compound  system  theory  remark  result
isolated neutral Ag–I diatomic system  head-on impact, CM-frame energies, lowest electronic state obtained  scalar-relativistic MP2  not checked against measurements  r$_{min}$(E = 1 eV) 1.946 angstrom; r$_{min}$(E = 3 eV) 1.866 angstrom; r$_{min}$(E = 10 eV) 1.699 angstrom; r$_{min}$(E = 30 eV) 1.486 angstrom; r$_{min}$(E = 100 eV) 1.225 angstrom
isolated neutral Te–Ta diatomic system  head-on impact, CM-frame energies, lowest electronic state obtained  scalar-relativistic PBE0  not checked against measurements  r$_{min}$(E = 300 eV) 0.995 angstrom; r$_{min}$(E = 1000 eV) 0.744 angstrom; r$_{min}$(E = 3000 eV) 0.548 angstrom